Simulation summary

BaTa$_{2}$O$_{6}$ [#162] by HSE06 → theoretical least direct gap 6.12 eV, theoretical band gap with spin-orbit coupling 5.94 eV, density 7.01 g/cm³, energy above competing phases -54 meV/atom; vs expt.: BaTa2O6 (hexagonal, P6/mmm): density 7.65 g/cm³ (experimental density); BaTa2O6 (orthorhombic): band gap 4.1 eV; BaTa2O6 (tetragonal, P4/mbm): band gap 3.8 eV
AgMg2InS4 [Cm] by r2SCAN+rVV10 → theoretical least direct gap 1.06 eV
wurtzite-derived orthorhombic ZnSnN$_{2}$ [#33] by HSE06 → theoretical least direct gap 1.33 eV, theoretical band gap with spin-orbit coupling 1.33 eV
Sb3AsTe6 [P21/m] by HSE06 → theoretical least direct gap 0.56 eV, theoretical band gap with spin-orbit coupling 0.34 eV
Cu3Ta7O19 [P63/m] by HSE06 → theoretical least direct gap 2.63 eV, theoretical band gap with spin-orbit coupling 2.43 eV
CaAs2O6 [P-31m] by r²SCAN → theoretical least direct gap 4.81 eV
Mg11Mn2O13 [Immm] by HSE06 → theoretical least direct gap 4.30 eV, density 3.92 g/cm³, energy above competing phases 16 meV/atom
ZnBeO$_{2}$ [#122] by r2SCANh → theoretical least direct gap 4.34 eV, density 4.96 g/cm³, energy above competing phases 46 meV/atom
MoP$_{2}$O$_{7}$ [#5] by r2SCAN+U → theoretical least direct gap 1.68 eV
Bi$_{3}$SeCl$_{7}$ [#156] by HSE06 → theoretical least direct gap 3.56 eV, theoretical band gap with spin-orbit coupling 2.42 eV
CuGaSnSe4 [I-4] by HSE06 → theoretical least direct gap 1.55 eV, theoretical band gap with spin-orbit coupling 1.46 eV, density 5.29 g/cm³, energy above competing phases 5 meV/atom; vs expt.: CuGaSnSe4 (tetragonal): band gap 1.42 eV, density 5.42 g/cm³ (calculated from X-ray cell)
ordered Sr$_{0.8}$Ca$_{0.2}$O [#12] by HSE06 → theoretical least direct gap 5.00 eV, theoretical band gap with spin-orbit coupling 4.84 eV
ordered Hf$_{0.5}$Ti$_{0.5}$Si$_{2}$O$_{6}$ [#5] by HSE06 → theoretical least direct gap 5.35 eV, theoretical band gap with spin-orbit coupling 5.31 eV, density 4.00 g/cm³, energy above competing phases 46 meV/atom
ordered Mg$_{0.5}$Cd$_{0.5}$Se$_{0.5}$S$_{0.5}$ [#156] by HSE06 → theoretical least direct gap 2.39 eV, theoretical band gap with spin-orbit coupling 2.25 eV
TbTeI [Pmmn] by HSE06 (remark: 4f levels left out) → theoretical least direct gap 1.98 eV, theoretical band gap with spin-orbit coupling 1.67 eV
ordered Ge$_{0.75}$Si$_{0.25}$Te [#31] by HSE06 → theoretical least direct gap 0.48 eV, theoretical band gap with spin-orbit coupling 0.36 eV
OsSn [#198] by HSE06 → theoretical least direct gap 0.67 eV
PtSeS [#156] by HSE06 → theoretical least direct gap 1.23 eV
Hf4Os7Ge6 [Im-3m] by HSE06 → theoretical least direct gap 0.41 eV
In16SnGe7Te32 [I-4] by HSEsol → theoretical least direct gap 0.90 eV, density 5.50 g/cm³, energy above competing phases 100 meV/atom
Na8Al6Si6O25 [R3] by HSE06 → theoretical least direct gap 3.10 eV
tetragonal Na$_{2}$ZnSnS$_{4}$ by HSE06 → theoretical least direct gap 3.13 eV; vs expt.: band gap 3.1 eV (tetragonal)
HgZnAsBr [#51] by HSE06 → theoretical least direct gap 2.43 eV, theoretical band gap with spin-orbit coupling 2.30 eV
In$_{2}$V$_{2}$O$_{7}$ [#12] by r2SCAN+U → theoretical least direct gap 0.75 eV